Relaxed structures from a DFT study of Si on P's site at the Al core of the 30° Shockley partial in AlP (F-43m)

They can include metastable forms and reference structures, such as a clean host or a free molecule. Learned potentials proposed many of the starting structures, and made any amorphous part.

The defect in the dipole's cell (Al288P287Si, charge +3), relaxed in r2SCAN:
576
Lattice="20.7067 -18.9869 0.9243 19.6401 18.9869 -0.847 0 0 15.4947" pbc="T T T"
P 12.07 9.061 -0.351
Al 14.316 9.857 -0.251
Al 27.741 9.872 -0.306
P 16.599 5.921 -0.193
P 23.319 5.917 -0.153
Al 18.837 6.705 -0.159
Al 25.534 6.724 -0.203
P 18.813 9.074 -0.185
P 25.517 9.082 -0.223
Al 21.048 9.861 -0.177
P 14.342 12.242 -0.244
P 21.054 12.231 -0.156
Al 16.594 13.019 -0.17
Al 23.284 13.02 -0.181
P 21.157 2.752 -0.066
Al 16.666 3.555 -0.121
Al 23.371 3.552 -0.081
P 16.666 15.4 -0.095
P 23.308 15.389 -0.116
Al 18.918 16.201 -0.068
Al 14.698 0.401 0.046
P 12.534 -0.446 0.128
P 19.066 -0.4 0.064
P 25.784 -0.412 0.104
Al 21.29 0.386 0.062
Al 27.952 0.465 0.091
P 23.694 -3.565 0.219
Al 19.193 -2.768 0.171
Al 12.558 -2.818 0.27
Al 25.929 -2.792 0.26
P 28.293 -6.718 0.381
Al 10.361 -6.074 0.441
P 10.398 -3.752 0.447
P 30.553 -3.501 0.422
Al 30.542 -5.916 0.469
P 8.104 -6.764 0.565
Al 5.884 -2.796 0.672
Al 32.831 -2.812 0.724
P 5.928 -0.415 0.803
Al 3.772 0.426 0.901
P 33.062 -0.4 0.982
P 39.782 -0.405 0.989
Al 37.57 0.405 1.027
P 4.087 2.78 1.143
Al 6.366 3.547 1.216
P 6.419 5.918 1.322
Al 33.368 3.667 1.366
P 33.362 6.006 1.432
Al 31.095 0.643 1.526
Al 8.682 6.673 1.502
P 9.251 -0.594 1.606
P 11.031 2.709 1.608
P 31.126 2.933 1.595
Al 28.875 6.774 1.614
P 28.874 9.122 1.619
Al 10.943 9.871 1.56
Al 13.271 3.538 1.728
P 13.218 5.907 1.656
P 26.666 5.953 1.733
Al 15.462 6.7 1.73
P 15.448 9.076 1.697
Al 17.692 9.859 1.749
Al 24.396 9.866 1.721
P 24.396 12.23 1.741
P 17.798 2.758 1.839
Al 26.684 3.598 1.805
P 19.964 5.915 1.787
Al 22.192 6.707 1.782
P 22.169 9.073 1.758
P 17.71 12.234 1.768
Al 19.951 13.024 1.789
Al 22.244 16.204 1.847
P 24.498 2.758 1.866
Al 20.027 3.548 1.858
P 20.006 15.399 1.861
P 15.729 -0.4 2.036
P 22.432 -0.409 2.014
Al 11.359 0.382 1.982
Al 17.95 0.395 1.999
Al 24.641 0.394 2.014
P 18.093 -16.212 2.087
Al 20.338 -15.411 2.061
P 20.394 -13.041 2.149
P 20.324 -3.559 2.118
Al 15.854 -2.766 2.136
Al 22.553 -2.779 2.134
P 29.126 -0.395 2.071
Al 22.641 -12.253 2.164
Al 15.961 -12.212 2.202
P 15.947 -9.856 2.237
P 22.658 -9.88 2.199
Al 18.184 -9.075 2.196
Al 24.905 -9.101 2.246
P 18.154 -6.71 2.187
P 24.897 -6.722 2.227
Al 20.389 -5.928 2.176
P 13.636 -3.569 2.228
P 27.107 -3.557 2.226
Al 13.679 -5.936 2.263
Al 27.144 -5.946 2.296
Al 9.226 -2.897 2.297
Al 29.358 -2.797 2.295
P 29.408 -9.922 2.387
Al 11.47 -9.093 2.369
P 11.457 -6.74 2.403
P 31.667 -6.717 2.44
Al 6.983 -5.979 2.512
Al 33.924 -5.961 2.608
P 7 -3.617 2.559
Al 7.239 0.394 2.614
P 33.975 -3.564 2.673
Al 36.25 -2.798 2.762
P 2.739 -0.407 2.846
P 36.413 -0.411 2.938
Al 0.533 0.405 2.885
Al 34.241 0.455 2.961
P 7.543 2.713 3.138
P 34.406 2.803 3.274
Al 32.25 6.77 3.394
Al 9.827 3.454 3.48
P 9.819 5.848 3.466
P 30.01 6.012 3.534
P 12.067 9.067 3.519
Al 29.969 3.68 3.551
Al 12.065 6.677 3.57
Al 14.315 9.856 3.622
Al 27.747 9.893 3.567
P 14.338 12.242 3.631
P 14.409 2.747 3.703
P 27.815 2.795 3.741
P 16.595 5.912 3.682
P 23.322 5.923 3.721
Al 18.834 6.701 3.716
Al 25.536 6.735 3.671
P 18.816 9.073 3.689
P 25.523 9.095 3.651
Al 21.052 9.863 3.697
P 21.067 12.237 3.717
Al 16.59 13.017 3.703
Al 23.301 13.032 3.692
P 21.16 2.756 3.807
Al 16.655 3.542 3.757
Al 23.372 3.558 3.793
P 16.645 15.399 3.772
P 23.36 15.407 3.755
Al 18.899 16.197 3.803
P 19.095 -0.404 3.934
Al 14.543 0.39 3.939
Al 21.306 0.392 3.935
P 21.432 -16.211 3.992
Al 17.012 -15.393 4.039
Al 23.686 -15.415 4.011
Al 19.2 -2.771 4.045
P 12.282 -0.411 4.047
P 25.778 -0.415 3.975
Al 27.95 0.448 3.964
P 17.048 -13.028 4.125
P 23.751 -13.045 4.104
Al 19.29 -12.239 4.094
P 19.294 -9.871 4.13
Al 21.536 -9.088 4.132
P 21.516 -6.716 4.12
Al 17.037 -5.928 4.126
P 16.979 -3.562 4.069
P 23.702 -3.565 4.086
Al 12.494 -2.773 4.149
Al 25.939 -2.792 4.132
Al 26.004 -12.265 4.174
P 26.032 -9.886 4.196
Al 14.833 -9.079 4.186
P 14.808 -6.72 4.183
Al 23.758 -5.941 4.151
P 12.603 -9.875 4.273
Al 28.285 -9.112 4.302
P 28.291 -6.718 4.259
Al 10.306 -5.91 4.323
P 10.258 -3.508 4.335
P 30.557 -3.502 4.273
P 8.097 -6.735 4.439
Al 30.539 -5.92 4.352
Al 5.961 -2.793 4.54
Al 32.835 -2.809 4.607
P 6.22 -0.418 4.631
Al 3.955 0.393 4.749
P 33.064 -0.401 4.861
P 39.735 -0.41 4.865
Al 37.537 0.408 4.902
P 4.118 2.761 5.008
Al 6.385 3.536 5.073
Al 33.369 3.663 5.243
P 6.428 5.911 5.184
P 33.362 6.003 5.314
Al 31.096 0.643 5.409
Al 8.686 6.673 5.37
Al 10.943 9.874 5.434
P 10.986 2.679 5.507
P 31.126 2.932 5.471
P 13.207 5.888 5.529
Al 28.873 6.774 5.485
P 28.873 9.121 5.488
Al 13.248 3.512 5.61
P 26.665 5.951 5.601
Al 15.454 6.691 5.603
P 15.445 9.069 5.569
P 22.168 9.072 5.633
Al 17.689 9.856 5.621
Al 24.394 9.863 5.597
P 17.71 12.233 5.638
P 24.391 12.226 5.62
P 17.802 2.758 5.71
P 24.497 2.757 5.737
Al 20.029 3.548 5.731
Al 26.683 3.596 5.671
P 19.966 5.915 5.661
Al 22.192 6.706 5.656
Al 19.952 13.024 5.658
P 20.011 15.4 5.72
Al 22.248 16.209 5.703
P 15.745 -0.406 5.849
Al 17.959 0.394 5.844
Al 20.33 -15.408 5.936
P 22.427 -0.409 5.891
P 29.123 -0.395 5.939
Al 24.636 0.393 5.89
P 18.083 -16.212 5.96
P 20.39 -13.039 6.023
Al 22.635 -12.247 6.039
P 20.324 -3.56 5.994
Al 15.854 -2.771 5.994
Al 22.554 -2.78 6.004
Al 15.961 -12.213 6.078
P 15.946 -9.856 6.117
P 22.656 -9.876 6.072
Al 18.183 -9.075 6.073
Al 24.904 -9.099 6.124
P 18.153 -6.71 6.066
P 24.897 -6.721 6.101
Al 13.682 -5.942 6.12
Al 20.389 -5.929 6.052
P 13.637 -3.577 6.06
P 27.106 -3.557 6.096
Al 11.24 0.372 6.066
Al 11.469 -9.097 6.208
P 11.458 -6.746 6.206
Al 27.143 -5.946 6.178
Al 29.357 -2.797 6.157
P 29.409 -9.922 6.26
P 31.665 -6.715 6.316
Al 6.978 -5.989 6.4
Al 9.199 -2.892 6.4
Al 33.923 -5.959 6.486
P 6.978 -3.631 6.474
P 33.97 -3.563 6.554
Al 36.248 -2.799 6.64
P 2.758 -0.399 6.651
Al 0.543 0.405 6.718
Al 7.118 0.414 6.703
P 36.41 -0.414 6.822
Al 34.237 0.448 6.852
P 7.504 2.747 7.033
P 9.207 -0.585 7.079
P 34.407 2.797 7.149
P 9.811 5.859 7.341
Al 32.245 6.793 7.267
Al 9.803 3.472 7.368
Al 29.969 3.686 7.428
P 30.01 6.02 7.407
Al 12.063 6.675 7.44
P 12.071 9.059 7.384
Al 27.741 9.872 7.442
Al 25.534 6.723 7.546
P 25.517 9.081 7.526
Al 14.316 9.857 7.493
P 14.342 12.242 7.504
P 14.433 2.753 7.574
P 27.813 2.807 7.607
Al 16.666 3.555 7.627
P 16.599 5.921 7.555
P 23.319 5.916 7.596
Al 18.837 6.705 7.59
P 18.813 9.074 7.563
Al 21.048 9.861 7.571
P 21.054 12.231 7.592
Al 16.594 13.019 7.574
Al 23.284 13.02 7.567
P 16.671 15.401 7.635
P 23.309 15.389 7.631
P 21.157 2.752 7.683
Al 23.372 3.551 7.669
Al 18.921 16.201 7.67
P 19.066 -0.4 7.812
P 25.776 -0.415 7.841
Al 14.698 0.4 7.795
Al 21.29 0.386 7.812
Al 27.943 0.463 7.833
P 21.437 -16.213 7.857
Al 17.011 -15.396 7.915
Al 23.692 -15.418 7.872
P 16.965 -3.554 7.944
Al 19.193 -2.768 7.919
P 12.535 -0.446 7.876
P 17.048 -13.031 8
P 23.753 -13.047 7.969
Al 26.009 -12.275 8.042
Al 19.289 -12.24 7.969
P 19.295 -9.873 8.004
Al 21.536 -9.089 8.008
P 21.516 -6.719 7.994
Al 17.028 -5.921 8.001
Al 23.757 -5.942 8.026
P 23.694 -3.567 7.953
Al 12.558 -2.818 8.018
Al 25.928 -2.795 8.004
P 26.034 -9.894 8.069
P 12.586 -9.842 8.147
Al 14.825 -9.068 8.061
P 14.794 -6.707 8.06
P 28.291 -6.72 8.135
P 30.545 -3.497 8.121
Al 28.285 -9.114 8.179
Al 10.361 -6.074 8.189
Al 30.539 -5.913 8.235
P 10.398 -3.752 8.195
P 8.104 -6.765 8.313
Al 5.885 -2.796 8.419
Al 32.822 -2.813 8.495
P 5.928 -0.415 8.55
Al 3.772 0.425 8.648
P 33.051 -0.402 8.744
P 39.778 -0.405 8.732
Al 37.565 0.404 8.774
P 4.086 2.778 8.89
Al 6.365 3.545 8.963
Al 33.366 3.667 9.111
P 6.418 5.915 9.069
P 33.361 6.006 9.177
Al 8.681 6.671 9.249
Al 31.08 0.642 9.28
P 31.126 2.934 9.344
Al 10.946 9.865 9.299
P 9.251 -0.594 9.354
P 11.03 2.709 9.355
P 13.216 5.909 9.401
Al 28.876 6.773 9.363
P 15.446 9.077 9.444
P 28.874 9.121 9.367
Al 13.271 3.539 9.475
P 19.965 5.915 9.536
P 26.668 5.947 9.478
Al 15.46 6.702 9.477
Al 22.192 6.706 9.53
P 22.169 9.073 9.506
Al 17.689 9.861 9.496
Al 24.396 9.865 9.47
P 17.707 12.237 9.515
P 24.396 12.23 9.489
Al 19.948 13.025 9.536
P 17.798 2.759 9.587
P 24.502 2.754 9.612
Al 20.028 3.548 9.607
Al 26.69 3.59 9.551
P 20.004 15.4 9.604
Al 22.242 16.204 9.593
Al 11.359 0.382 9.729
Al 17.951 0.395 9.748
P 18.091 -16.213 9.832
Al 20.337 -15.412 9.807
P 15.73 -0.399 9.785
P 22.436 -0.411 9.76
P 29.098 -0.381 9.786
Al 24.647 0.39 9.764
P 20.392 -13.043 9.896
Al 22.639 -12.255 9.912
Al 15.961 -12.212 9.95
P 22.656 -9.883 9.946
Al 18.184 -9.075 9.944
P 18.155 -6.71 9.934
Al 20.39 -5.929 9.924
P 20.329 -3.559 9.863
Al 15.855 -2.766 9.884
Al 22.561 -2.781 9.879
P 15.947 -9.855 9.984
Al 24.902 -9.103 9.996
P 24.895 -6.725 9.974
Al 13.679 -5.936 10.011
P 13.637 -3.569 9.976
P 27.087 -3.557 9.95
Al 9.225 -2.897 10.045
Al 29.345 -2.787 10.027
P 29.408 -9.928 10.136
Al 11.47 -9.093 10.117
Al 27.143 -5.943 10.055
P 11.457 -6.74 10.15
P 31.671 -6.742 10.181
Al 6.982 -5.979 10.259
P 6.999 -3.617 10.307
Al 33.916 -5.953 10.355
P 34.008 -3.561 10.413
Al 7.239 0.393 10.362
Al 36.263 -2.8 10.497
P 2.738 -0.408 10.592
Al 0.531 0.404 10.63
P 36.417 -0.411 10.684
Al 34.246 0.462 10.72
P 7.543 2.711 10.886
P 34.41 2.811 11.017
Al 32.251 6.769 11.141
Al 9.826 3.453 11.228
P 9.818 5.846 11.214
Al 29.971 3.678 11.304
P 30.012 6.011 11.283
Al 12.064 6.678 11.317
P 12.065 9.064 11.266
Al 27.747 9.892 11.315
P 16.593 5.913 11.429
Al 25.538 6.73 11.418
P 18.814 9.075 11.436
P 25.524 9.091 11.398
Al 14.311 9.859 11.369
Al 21.05 9.865 11.444
P 14.335 12.243 11.377
Al 23.299 13.032 11.439
P 14.408 2.749 11.451
P 27.818 2.793 11.49
Al 16.654 3.543 11.504
Al 23.377 3.555 11.54
P 23.324 5.92 11.468
Al 18.832 6.702 11.464
P 21.064 12.238 11.465
Al 16.585 13.021 11.45
P 16.649 15.401 11.519
P 23.356 15.408 11.504
Al 18.9 16.196 11.55
P 21.164 2.755 11.555
P 21.429 -16.213 11.738
P 19.098 -0.404 11.682
P 25.786 -0.417 11.724
Al 14.543 0.391 11.687
Al 21.312 0.389 11.683
Al 27.963 0.444 11.716
Al 17.014 -15.39 11.785
Al 23.683 -15.419 11.758
Al 19.29 -12.238 11.841
P 16.983 -3.562 11.816
P 23.705 -3.565 11.833
Al 19.206 -2.771 11.792
P 12.282 -0.41 11.795
P 17.049 -13.026 11.872
P 23.747 -13.05 11.851
Al 25.999 -12.272 11.921
P 19.294 -9.87 11.878
P 26.024 -9.899 11.943
Al 14.834 -9.078 11.934
Al 21.536 -9.087 11.88
P 14.809 -6.719 11.931
P 21.515 -6.716 11.867
Al 17.038 -5.927 11.873
Al 23.758 -5.941 11.898
Al 12.494 -2.773 11.896
Al 25.948 -2.798 11.879
P 12.604 -9.875 12.02
Al 28.274 -9.117 12.049
P 28.286 -6.741 12.003
Si 30.567 -3.481 11.998
Al 10.306 -5.91 12.071
Al 30.538 -5.904 12.093
P 10.258 -3.508 12.083
P 8.097 -6.736 12.187
Al 5.958 -2.793 12.288
Al 32.849 -2.799 12.356
P 6.218 -0.418 12.378
Al 3.953 0.392 12.496
P 33.101 -0.381 12.627
P 39.739 -0.411 12.612
Al 37.541 0.408 12.648
P 4.116 2.76 12.756
Al 6.383 3.534 12.82
P 6.426 5.908 12.931
Al 33.368 3.662 12.99
P 33.363 6.003 13.061
Al 8.685 6.672 13.117
Al 31.111 0.625 13.165
P 31.129 2.923 13.218
Al 28.875 6.773 13.232
P 28.874 9.121 13.235
Al 10.946 9.87 13.188
P 10.986 2.679 13.255
P 13.204 5.891 13.279
P 15.442 9.071 13.316
Al 24.394 9.862 13.342
Al 13.247 3.515 13.359
Al 26.688 3.591 13.422
P 19.966 5.915 13.407
P 26.667 5.948 13.351
Al 15.452 6.693 13.351
Al 22.193 6.706 13.402
P 22.168 9.072 13.379
Al 17.687 9.858 13.368
P 17.707 12.235 13.386
P 24.391 12.225 13.367
Al 19.949 13.025 13.406
P 17.802 2.759 13.456
P 24.5 2.755 13.487
Al 20.03 3.548 13.477
P 20.006 15.401 13.472
Al 22.245 16.209 13.452
P 15.745 -0.406 13.595
P 22.434 -0.41 13.641
Al 17.96 0.394 13.59
Al 24.645 0.39 13.638
P 18.084 -16.211 13.707
Al 20.33 -15.409 13.683
P 20.329 -3.559 13.743
Al 15.855 -2.771 13.74
P 29.124 -0.38 13.709
P 20.39 -13.04 13.771
Al 15.962 -12.213 13.826
Al 22.635 -12.248 13.786
P 22.655 -9.877 13.82
Al 18.184 -9.074 13.82
P 18.154 -6.709 13.813
P 24.897 -6.722 13.849
Al 20.39 -5.929 13.8
P 13.638 -3.577 13.807
Al 22.561 -2.781 13.753
Al 11.239 0.372 13.813
P 15.947 -9.855 13.864
Al 24.903 -9.099 13.869
Al 13.683 -5.942 13.867
Al 27.146 -5.941 13.91
P 27.088 -3.554 13.861
Al 29.352 -2.798 13.908
P 29.409 -9.927 14.006
Al 11.47 -9.098 13.955
P 11.459 -6.746 13.953
P 31.67 -6.736 14.065
Al 6.977 -5.989 14.147
Al 9.198 -2.891 14.147
Al 33.915 -5.955 14.231
P 6.977 -3.631 14.221
P 34.001 -3.562 14.304
Al 36.259 -2.8 14.396
P 2.759 -0.4 14.4
Al 0.544 0.405 14.466
Al 7.117 0.414 14.451
P 36.425 -0.412 14.574
Al 34.259 0.465 14.59
P 9.207 -0.585 14.825
P 7.504 2.747 14.781
P 34.414 2.81 14.9
Al 32.245 6.792 15.014
Al 9.803 3.472 15.116
P 9.811 5.86 15.09
Al 29.972 3.685 15.169
P 30.011 6.019 15.155
Al 12.063 6.676 15.193
P 14.433 2.753 15.321
P 27.814 2.811 15.369
P 21.437 -16.213 15.605
Al 23.692 -15.417 15.619
Al 17.016 -15.39 15.663
P 17.051 -13.027 15.748
P 23.754 -13.047 15.716
Al 19.292 -12.238 15.717
P 21.518 -6.717 15.742
Al 17.028 -5.921 15.748
P 16.965 -3.554 15.691
Al 26.009 -12.274 15.788
P 19.296 -9.871 15.752
P 26.034 -9.893 15.814
Al 14.825 -9.068 15.808
Al 21.537 -9.088 15.755
P 14.794 -6.707 15.807
Al 23.758 -5.94 15.77
P 12.587 -9.843 15.894
Al 28.286 -9.112 15.919
